Task: estimate the ωB97M-V//r2SCAN+rVV10 result for the etch step (*O)SiF3 + HF(g) + NH3(g) → *OH + NH3(g) + SiF4(g) (HF breaking the last Si-O back bond, with NH3 as the proton's relay; once the site has reacted with 1 HF) on OH-terminated α-quartz SiO2(0001) (9.7 geminal silanols/nm²) (1.44 nm² cell) (remark: not checked against measurements; a proton is already shared or passed in the adsorbed state).
Answer: coadsorption energy of the two molecules before reaction (negative = bound) -1.18 eV

Task: estimate the rev-vdW-DF2 result for SiH2CH3* on TaSi2(10-12) (Si-terminated) with 7.9 Br per nm² pre-adsorbed (1.53 nm² cell) (remark: this method missed its lab check on clean surfaces; the surface itself rearranges; the layer rearranges into a higher form than its reference, and a lower one may exist; the layer has a lower arrangement that the search missed; may include a further rebuilding of the surface).
Answer: formation energy E_f with respect to gaseous CH4, SiH4 and H2 0.52 eV and ΔΔE_ads vs. clean surface (positive = weaker binding) 1.35 eV

Q: What does PBE0-D3(BJ)/SMD//B3LYP-D4 give for the cleavage of the Si–O bond by HF in water for the Si(OH)3-OSi(OH)3 cluster model of SiO2 (4 further explicit waters, etchant at 1 mol/L, associative path) (remark: this method missed its lab check)?
A: The ΔG‡(25 °C, largest rise from reactants or any earlier minimum) is 54.3 kJ/mol and the decadic logarithm of the Eyring–Polanyi rate per bond in s⁻¹ at 25 °C with etchant at 1 mol dm⁻³ is 3.3.

Task: estimate the rev-vdW-DF2 result for a single Na adatom on monolayer 1T-SnS2 (remark: the same calculation in r2SCAN+rVV10 missed its lab check on barriers).
Answer: Ea for hopping along the fast-diffusion direction 0.111 eV

Q: What does r2SCAN+rVV10 give for the reaction W-O + HBr → W-Br + H-O of one molecule with one W-O bond in WO3 with an amorphous structure (at one 1.7 Å bond picked for a low transition state, with the attacked W bonded to 4 O, and the leaving O to 1 W) (remark: this method missed its lab check on reaction energies; a learned potential made the glass; other bonds change too; its cells are open ones, with large voids; the search is unsure in glasses with a metal; the molecule splits at another bond first; the attacked bond doesn't fully break)?
A: The energy of reaction from the separated gas molecule and glass, negative when energetically favored is -1.26 eV.

Task: estimate the PBEsol on HSE06 geometries result for the Ir_Ge defect in argutite (GeO2) (charge 0, spin 1/2, about D2h symmetry, nucleus: Ir with 6 O at 1.94 to 1.97 Å, part of the defect and with the most spin) (remark: transition-metal guests' couplings missed their lab check; the orbital term is left out, and may be large; the isotropic part lacks core polarization).
Answer: anisotropic ¹⁹³Ir hyperfine constant b (A∥ = a + 2b) -20.8 MHz

Task: estimate the r2SCAN+rVV10 result for a Ti atom (bonded to 4 N, and to 2 Al of the surface) of intact adsorbed Ti(NMe2)4 on clean Al(111) surface (coverage 0.91 per nm²) (remark: partly dissociated, with a bond stretched by over 18%).
Answer: shortest Ti–N bond length 1.91 Å, largest bonded Ti–N distance 2.29 Å, shortest adsorbate–surface Ti–Al distance 3.11 Å, d_max(Ti–Al) to the surface 3.12 Å and Δz above the uppermost heavy atom of the adsorbate-free surface 2.9 Å

Task: estimate the HISS result for the Zn_Y defect in cubic Y2O3 (Ia-3) (on the Y site with 6 O neighbours at a mean 2.28 Å, net spin 2 μB at charge +1 and 1 μB at charge 0) (remark: the same atoms are lower as another defect; the host also self-traps holes; such barriers missed their lab check, and real ones can be far lower).
Answer: Marcus barrier height for hole trapping at the defect with charge 0 0.00 eV

Q: What does PBE0-D3(BJ) on r2SCAN+rVV10 geometries give for the reaction Si-O + HCl → Si-Cl + H-O of one molecule with one Si-O bond in Si4O5N2 with an amorphous structure (at one 1.64 Å bond picked for a low transition state and for a low product, with the attacked Si bonded to 3 O and 1 N, and the leaving O to 2 Si at an angle of 94° to the bond) (remark: barely checked against measurements; a learned potential made the glass; probably about 0.2 eV too low, to judge by coupled cluster on molecules)?
A: The E(TS) − E(free molecule) − E(empty glass) is 0.08 eV and the activation barrier ΔE‡ referenced to the molecule's most stable precursor state at the bond is 0.55 eV.

Q: What does transition-state theory on RPBE with r2SCAN+rVV10's prefactor give for a single Co adatom on Ta(110) with Ag in a quarter of its top layer (remark: not checked against measurements; functionals disagree on its spin; the added element's arrangement is assumed)?
A: The jump rate per path along the easiest diffusion direction at 25 °C is 2.6e-07 s⁻¹, the jump rate per path along the easiest diffusion direction at 100 °C is 0.0017 s⁻¹, the jump rate per path along the easiest diffusion direction at 250 °C is 40 s⁻¹ and the jump rate per path along the easiest diffusion direction at 400 °C is 11000 s⁻¹.

Q: What does DFT-HSE06 give for Ru on Ti's site in tetragonal SrTiO3 (I4/mcm) (charge +1, spin 3/2, about C1 symmetry, nucleus: O with 1 Ru at 1.94 Å, 1 Ti at 2.01 Å and 2 Sr at 2.67 to 2.74 Å, 1.94 Å from the atom with the most spin) (remark: some of the distortion may be the host's own)?
A: The ¹⁷O isotropic hyperfine coupling constant is -2.50 MHz, the axial component of the ¹⁷O hyperfine tensor, (A∥ − A_iso)/2 is 3.84 MHz, the CQ(¹⁷O) is -4.25 MHz, the EFG asymmetry parameter η is 0.02, the atomic spin population (Voronoi partitioning) is 0.128 electrons and the PAW-sphere s spin population of the atom is 0.002 electrons.

Q: What does DFT-PBEsol give for Mn diffusion along the Σ5(310)[001] STGB in fcc Rh (remark: the same calculation in r2SCAN missed its lab check)?
A: The vacancy-mediated migration barrier of substitutional Mn on Rh sites along [001], as an Mn–vacancy pair is 0.80 eV, the vacancy-mediated migration barrier of substitutional Mn on Rh sites along [1-30], as an Mn–vacancy pair is 0.99 eV, the Em of the Mn interstitial/interstitialcy along [001] is 0.76 eV and the Em of the Mn interstitial/interstitialcy along [1-30] is 0.95 eV.

Task: estimate the DFT-r2SCAN result for polar o-HfO2 co-doped on the cation sublattice with Al (3.12%) and P (3.12%) (stress-free, one quasi-random Hf30AlPO64 cell, uniform polarization reversal with the polar and spacer layers swapping roles) (remark: not checked against measurements; a more distorted form of the stress-free polar phase is lower; another path to the same state is lower).
Answer: barrier height for polarization switching 33.7 meV per formula unit

Q: What does r2SCAN on HSE06 geometries give for a Li_Al-Ti_Al pair in w-AlN (charge -2, spin 1/2, about Cs symmetry, nucleus: Ti with 4 N at 1.86 to 2.16 Å, part of the defect and with the most spin) (remark: transition-metal guests' couplings missed their lab check; much of the isotropic part may be the PAW potential's error; the orbital term is left out, and may be large; in a test radical the isotropic part was over 25% off the all-electron value)?
A: The ⁴⁷Ti isotropic hyperfine coupling constant is 29.1 MHz.

Q: What does HSE06 ΔSCF on r2SCAN+rVV10 geometries give for a surface Zr atom (bonded to 6 O, and to O of the adsorbate; 1.2 Å below the adsorbate-free surface's top heavy atom) beside intact adsorbed benzaldehyde on hydroxylated monoclinic ZrO2(-111), with 4.5 bridging OH per nm² (coverage 0.75 per nm²) (remark: its lab check passed, but had no case like this; a bond of the surface opens; less sure for a transition metal in a compound)?
A: The ΔBE(Zr 3d5/2) vs. the substrate peak is 0.20 eV.

Task: estimate the PBEsol + harmonic transition-state theory on rescaled r2SCAN geometries and vibrations result for He migration by the interstitial mechanism in AuAl2 (Fm-3m) (on the way He takes a site of Al and pushes that atom out) (remark: not checked against measurements).
Answer: common logarithm of the diffusion constant in m² s⁻¹ at 100 °C -37.0, common logarithm of the diffusion constant in m² s⁻¹ at 400 °C -22.9, common logarithm of the diffusion constant in m² s⁻¹ at 800 °C -16.3, diffusion activation energy Q (from the slope of the Arrhenius plot at 400 °C) 2.36 eV and log10 of the diffusion pre-exponential factor D0 (m²/s) at 400 °C -5.2

Q: What does r2SCAN-D4/SMD//B3LYP-D4 with no outer waters give for the aqueous half-reaction [TiO2Cl(OH)]²⁻ + H2O + H⁺ + e⁻ ⇌ [TiCl(OH)4]²⁻ (remark: the same calculation in ωB97M-V/SMD missed its lab check; the method's mean absolute error on like measurements is 0.26 V)?
A: The standard electrode potential relative to the standard hydrogen electrode (SHE) is -0.69 V.

Task: estimate the harmonic transition-state theory on optB88-vdW//rev-vdW-DF2 result for the reaction Al(C2H5)3Cl* → Al(C2H5)2Cl* + C2H5* on Al-terminated D0₂₃-ZrAl3(110) (remark: the same calculation in rev-vdW-DF2 missed its lab check on barriers).
Answer: 200 °C forward rate constant, log10(k/s⁻¹) 8.0, 300 °C forward rate constant, log10(k/s⁻¹) 8.9, 400 °C forward rate constant, log10(k/s⁻¹) 9.5 and log10(k_rev/s⁻¹) at 300 °C, per site at unit coverages 4.3

Task: estimate the transition-state theory on rev-vdW-DF2//r2SCAN+rVV10 result for the reaction O-Ti(OEt)3* + H2O → O-Ti(OH)(OEt)2* + EtOH (co-reactant's ligand exchange; following O-H* + Ti(OEt)4 → O-Ti(OEt)3* + EtOH; the grafted Ti is bonded to one O and one OH of the surface) on hydroxylated anatase TiO2(001) with 4.7 terminal OH/nm² (1.28 nm² cell) (remark: r2SCAN+rVV10 missed its lab check on barriers; the products lie above the transition state).
Answer: log10 k (s⁻¹) for barrier crossing from the adsorbed state, 300 °C 8.9 and log10 k (s⁻¹) for barrier crossing from the adsorbed state, 400 °C 9.6

Task: estimate the r2SCAN on r2SCAN+rVV10 geometries result for a C atom (in C4F4; bonded to 2 F and C, and to O of the surface) of reacted hexafluorobutadiene (split into C4F4 (on Hf and O) and 2 × F (on Hf)) on clean (001) face of HfO2 in the monoclinic phase (coverage 0.95 per nm²) (remark: the surface is metastable, as it has a lower form; other products may be lower).
Answer: ground-state QTAIM charge of C 1.67 e

Q: What does PBE0-D3(BJ) on r2SCAN+rVV10 geometries give for the reaction In-O + H2S → In-SH + H-O of one molecule with one In-O bond in In2O3 with an amorphous structure (at one 2.1 Å bond picked as typical, with the attacked In bonded to 5 O, and the leaving O to 4 In at angles of 99°, 106° and 126° to the bond) (remark: barely checked against measurements; a learned potential made the glass; other bonds change too; probably about 0.2 eV too low, to judge by coupled cluster on molecules; the search is unsure in glasses with a metal)?
A: The activation barrier ΔE‡ referenced to the molecule's most stable precursor state at the bond is 0.18 eV.

Q: What does PBEsol ΔSCF on r2SCAN+rVV10 geometries give for an O atom (in C4H10O2Si; bonded to C and Si; accepting an H bond from O; one of 2 alike) of the adsorbed product of the step O-H* + O-Si(OEt)3* → (O)2Si(OEt)2* + EtOH (earlier: Si(OEt)4 binds at O-H and loses OEt as EtOH) on surface-hydroxylated (0001) α-Al2O3 (areal density of bridging OH = 15.3 nm⁻²) (coverage 0.73 per nm²) (remark: not checked against measurements; the product may have lower forms)?
A: The O 1s core-level shift relative to O bonded to C and Si in gas-phase TEOS is -0.94 eV.

Task: estimate the HISS result for interstitial H in non-crystalline In-La oxide of metal ratio In:La = 5:1 (Fermi level at the conduction band minimum, against ½H2) (remark: a learned potential made the glass; not checked against measurements).
Answer: std. dev. of formation energy over sites, q = +1 0.36 eV and width (standard deviation) of the distribution of formation energies over sites for charge -1 (hydride centers only at -1) 0.37 eV

Q: What does PBEsol ΔSCF on HSE06 geometries give for a C atom (bonded to 1 O at 1.46 Å and 3 Si at 1.82 to 1.93 Å; 2.6 Å from the defect's centre; 0.8 Å into the 4H-SiC from the interface) at N on C's site with added H (charge +2; 0.5 Å into the 4H-SiC from the interface) in a stack of SiO2 on 4H-SiC(11-20) (remark: atoms' shifts narrowly missed their lab check; one small model of the interface)?
A: The C 1s CLS vs. the same atom with the defect absent is 1.30 eV, the initial-state C 1s binding energy shift relative to the same atom in the defect-free structure is 1.33 eV and the final-state (screening) contribution to the C 1s binding energy shift relative to the same atom in the defect-free structure is -0.03 eV.

Task: estimate the LDA on r2SCAN+rVV10 geometries result for a shorted capacitor of polar (Pca21) Hf0.5Zr0.5O2 (111) between Pt(111) electrodes (6 cation planes thick, ordered alloy, fcc Pt strained to fit the film, abrupt single-domain model, polarization counted from cubic fluorite, with Al in place of all the outermost cations and 1/2 O removed for each outermost cation at its top interface) (remark: not checked against measurements; an electrode reconstructed).
Answer: difference in average electron barrier height of the two interfaces (polarization up minus down) 0.28 eV

Q: What does DFT-HSE06 give for a near-interface Ga dangling bond (three N neighbours) with an extra Cl, SiO2 on polar-face GaN (0.6 Å into the GaN from interface 1, the Ga face, (0001), of GaN against SiO2) (remark: one site in one model; the passivant also bonds to other atoms)?
A: The net spin magnetic moment in charge state +1 is 1 Bohr magnetons, the nearest-neighbour distance of the Cl atom (Cl–Ga), q = +1 is 2.225 Å, the intrinsic atomic orbital charge, Cl atom, q = +1 is -0.09 e and the Hirshfeld spin population of the most spin-polarized atom, N, charge state +1 is 0.69 Bohr magnetons.

Task: estimate the r2SCAN molecular dynamics result for one impact of a neutral 25 eV Ar atom on β-Si3N4(0001) with 6.0 NH2/nm² and 6.0 NH/nm² after substituting F for 4.0 NH2/nm² (incident along the normal, aimed at a point 0.1 Å from the highest Si atom, on a line that passes 0.54 Å from H 0.8 Å above the top and 0.95 Å from N at the top, slab at 0 K, at the moment of the greatest force on the projectile) (remark: the total energy wasn't well conserved; one trajectory, not a mean).
Answer: instantaneous projectile kinetic energy 3.28 eV

Q: What does HSE06 (relaxed in HSE06) give for interstitial H in a non-crystalline In-Si-Zn mixed oxide (In:Si:Zn = 3:1:2 by moles of metal) (Fermi level at the conduction band minimum, against ½H2) (remark: a learned potential made the glass; not checked against measurements)?
A: The inter-sample standard deviation of the defect formation energy at its most stable site, charge +1 is 0.11 eV and the sample-to-sample standard deviation of the defect formation energy at the lowest-energy site (q = -1, only hydride configurations counted at q = -1) is 0.24 eV.

Q: What does DFT-HSE06 give for interstitial O near the interfaces of the ZrO2/SiO2/Si(001) structure (0.2 Å into the amorphous SiO2 from interface 3, the second interface of SiO2 with ZrO2, bonded to 1 O + 2 Zr at charge 0, bonded to 2 Zr at charge -2, Fermi level at the VBM of Si, against O2 molecules) (remark: one site in one model; not checked against measurements)?
A: The E_form(q = 0) is 0.95 eV.

Q: What does HSE06 on r2SCAN+rVV10 geometries give for (Zn,W)-codoped Hf0.5Zr0.5O2 in the non-polar Pbcn phase, with Zn on 6.25% and W on 6.25% of cation sites (stress-free, one quasi-random Hf14Zr14Zn2W2O64 cell) (remark: not checked against measurements)?
A: The theoretical band gap (counting any defect levels) is 4.1 eV.

Task: estimate the binary-encounter-Bethe (BEB) theory on G0W0 levels//ωB97X-D3(BJ) result for gaseous TaCl5(NMe3) (name: pentachloro(trimethylamine)tantalum) (remark: not checked against measurements).
Answer: total electron-impact ionization cross section at 100 eV 31.9 Å², total electron-impact ionization cross section at 200 eV 24.8 Å², total electron-impact ionization cross section at 500 eV 14.3 Å² and total electron-impact ionization cross section at 1000 eV 8.61 Å²

Task: estimate the r2SCAN+rVV10 result for a surface O atom (bonded to O and 2 Zn; 2.2 Å below the adsorbate-free surface's top heavy atom; one of 2 alike) beside reacted F2 (split into 2 × F (on Zn)) on fluorinated ZnO(10-10) (wurtzite) with F at 11.9 per nm² (coverage 0.75 per nm²) (remark: the surface is metastable, as it has a lower form; other products may be lower).
Answer: length of the O–O bond 1.48 Å, shortest O–Zn bond length 1.92 Å and largest bonded O–Zn distance 1.96 Å